Within B3LYP-D4/C-PCM, B(OH)F–OSi(OH)3 in aqueous solution (initial state, bond at the dash not yet attacked) is found to have a B–O distance to the leaving group of 1.362 Å.